Simulation summary

We ran a photovoltaic cell's simulation (drift-diffusion, with HSE06's gap and AMSET on r²SCAN's bands) on orthorhombic rubidium copper sulfide (RbCuS) (Cmcm, No. 63) (light: 450, lifetime: 1, gap: HSE06, bands: semilocal) and found that its ηPV (450 nm laser illumination) is 64.5 %, its open-circuit voltage (VOC) at a laser wavelength of 450 nm is 2.19 V, its Jsc/Pin (450 nm laser) is 332 mA/W and its FF under 450 nm laser irradiation is 89 %.

When monoclinic copper nickel oxide (Cu2NiO3) (C2, No. 5) is calculated with r²SCAN+U, the maximum magnetic moment on an individual atom is 1.65 μB, the magnetic polarization J is 0.00 T and the E(lowest non-FM order) − E(FM) is -81 meV per magnetic atom.

When orthorhombic barium zinc tin selenide (BaZnSnSe4) (Ama2, No. 40) is calculated with r2SCAN meta-GGA, the formation energy per atom is -1.2 eV/atom.

We ran HSE06 hybrid DFT on monoclinic YMn2GaZr2N6 (Cm, No. 8) and found that its volume per atom is 13 Å3/atom.

We ran r2SCAN meta-GGA on tetragonal strontium niobium tungsten telluride (SrNbWTe5) (P4/nbm, No. 125) and found that its formation energy per atom is -0.4 eV/atom.

When cubic yttrium cobalt palladium antimonide (Y8CoPd7Sb8) (F-43m, No. 216) is calculated with r²SCAN+rVV10, the volume per atom is 23 Å3/atom.

When Ti2GeO6 (Ibam) is calculated with HSE06 hybrid DFT, the calculated smallest direct band-gap energy Eg,dir is 5.67 eV.

When rhombohedral GeSe is calculated with optB86b-vdW, the magnetic moment is 0.0 μ_B/atom.

We ran r2SCAN meta-GGA on trigonal zirconium palladium boride (Zr3Pd4B3) (P321, No. 150) and found that its volume per atom is 14 Å3/atom.

We ran r2SCAN meta-GGA on trigonal tantalum boride (Ta3B) (P-3m1, No. 164) and found that its volume per atom is 16 Å3/atom.

We ran r²SCAN+U on orthorhombic titanium oxide (Ti5O8) (Cmcm, No. 63) and found that its modulus of rigidity (G) is 60 GPa and its E-modulus is 158 GPa.

We ran r2SCAN meta-GGA on the (010) surface of Rb3SiTe3 (C2/m) and found that its specific surface energy is 0.2 J/m².

We ran r²SCAN+U on Ni5PtO8 (Immm) and found that its volume per atom is 10 Å3/atom.

We ran r²SCAN+rVV10 on hexagonal RuSbTe4 (P6_3/mmc, No. 194) (remark: the magnetic order is undecided) and found that its maximum magnetic moment on an individual atom is 0.30 μB, its magnetic polarization J is 0.03 T, its abs(P(EF)) is 19 % and its E(lowest non-FM order) − E(FM) is 3 meV per magnetic atom.

When tetragonal zinc scandium oxide (ZnScO2) (P-4m2, No. 115) is calculated with r2SCAN meta-GGA, the volume per atom is 12 Å3/atom.

We ran r2SCAN meta-GGA on orthorhombic YCoRu intermetallic (Imma, No. 74) and found that its volume per atom is 17 Å3/atom.